Computed values

[CCSD(T)//PBE0-D3(BJ)] the gas-phase reaction ZnMe(NEt2) → ZnMe + NEt2 (remark: not checked against measurements): BDE at 298 K = 321.4 kJ mol⁻¹
[RPBE//rev-vdW-DF2] CH2_ads on cobalt (0001) (remark: the same calculation in rev-vdW-DF2 missed its lab check): ΔE_form (ref. CH4(g) and H2(g)) = 1.42 eV
[DFT-HSE06] amorphous In-Zn oxide (In:Zn = 1:3), O vacancy (charge +1; the missing O was bonded to 1 In and 3 Zn; nearest metals Zn at 1.8 Å, Zn at 2.0 Å, Zn at 2.4 Å, In at 2.6 Å and Zn at 3.1 Å) (remark: not checked against measurements; a learned potential made the glass; it may ionize in a larger cell): excess energy over the mean of the next higher and next lower charge states (positive means never the ground state) = 0.40 eV
[harmonic transition-state theory on optB88-vdW//rev-vdW-DF2] the reaction SiCl3* → SiCl2* + Cl* on Ni(111) (remark: the same calculation in rev-vdW-DF2 missed its lab check on barriers): base-10 logarithm of the forward reaction rate constant in s⁻¹ at 200 °C = 11.9, base-10 logarithm of the forward reaction rate constant in s⁻¹ at 300 °C = 12.0, base-10 logarithm of the forward reaction rate constant in s⁻¹ at 400 °C = 12.0, log₁₀(k_−1/s⁻¹), reverse step, per site with θ = 1 for each reacting adsorbate, T = 300 °C = 7.1
[B2GP-PLYP-D3(BJ)//ωB97X-D3(BJ)] dissociative electron attachment to gas-phase RhCl(NH2) yielding Cl⁻ and Rh(NH2) (remark: not checked against measurements; a ground state's spin is unsure): reaction threshold energy from thermochemistry at 0 K = -0.08 eV
[RPBE//r2SCAN+rVV10] glassy AlOF, reaction Al* + F* + Si(CH3)3(OCH3)(g) → Al(OCH3)* + SiF(CH3)3(g) at a top Al atom (originally bonded to 4 F and 2 O), restructured surface, 1.39 nm² supercell (remark: not checked against measurements; one site of one small amorphous model): ligand uptake energy (negative = exothermic) = -0.29 eV
[HSE06 ΔSCF on r2SCAN+rVV10 geometries] bare amorphous InGaZnO4, O atom (bonded to H and O; donating an H bond to O) of intact adsorbed H2O2, coverage 0.86 per nm² (remark: its lab check passed, but had no case like this; one small patch, and a learned potential made the glass; at best metastable, as a reacted form is lower; less sure, as electrons probably drifted into a level that the hole pulls down): BE(O 1s) relative to E_vac of the surface prior to adsorption (single-line experimental calibration) = 538.94 eV, O 1s CLS relative to the substrate component = 2.89 eV
[PBEsol on HSE06 geometries] SiO2 on Si0.75Ge0.25(110) biaxially strained to the Si lattice constant, interstitial H (charge +1; 3.0 Å into the amorphous SiO2 from the interface; nearest its centre are H at 0.0 Å, O at 1.0 Å and O at 1.8 Å) in a stack (remark: atoms' shifts narrowly missed their lab check; one small model of the interface): initial-state contribution to the defect-induced O 1s binding-energy shift of an atom 3.3 Å from the defect's center = 0.89 eV, initial-state contribution to the defect-induced Si 2p binding-energy shift of an atom 3.3 Å from the defect's center = 0.58 eV, initial-state contribution to the defect-induced O 1s binding-energy shift of an atom 3.4 Å from the defect's center = 1.07 eV, initial-state contribution to the defect-induced O 1s binding-energy shift of an atom 3.5 Å from the defect's center = 0.96 eV